Computed values

Calculations on GaVC2 in P3m1, no. 156 with SevenNet-l3i5 (machine-learned potential) yield a minimum optical phonon frequency ω_min at the Γ point (imaginary modes negative) of 65.38 cm⁻¹.
With DFT (PBEsol), we obtain for ordered Mg0.6Zn0.4O in C2/m, no. 12 a minimum optical phonon frequency ω_min at the Γ point (imaginary modes negative) of 126.2 cm⁻¹.
Calculations on Cu2InGaO4 in P-3m1 with MACE-MPA-0 (machine-learned potential) yield a minimum optical phonon frequency ω_min at the Γ point (imaginary modes negative) of 44.71 cm⁻¹.
Calculations on ordered RuGe0.5Si0.5 in P21, no. 4 with PET-OMat-S (machine-learned potential) yield a minimum optical phonon frequency ω_min at the Γ point (imaginary modes negative) of 122.2 cm⁻¹.
Calculations on CoPt in Pmma, no. 51 with MEAM (force field) yield a minimum optical phonon frequency ω_min at the Γ point (imaginary modes negative) of 85.34 cm⁻¹.
With PET-OMat-S (machine-learned potential), we obtain for AlVC2 in P63mc, no. 186 a minimum optical phonon frequency ω_min at the Γ point (imaginary modes negative) of 121.3 cm⁻¹.
Calculations on HfNb3N4 in Imm2, no. 44 with PET-OMat-S (machine-learned potential) yield a minimum optical phonon frequency ω_min at the Γ point (imaginary modes negative) of 147.8 cm⁻¹.
With PET-OMAD-S+D3(BJ) (machine-learned potential), we obtain for W3MoS7Te in Cm a minimum optical phonon frequency ω_min at the Γ point (imaginary modes negative) of 45.96 cm⁻¹.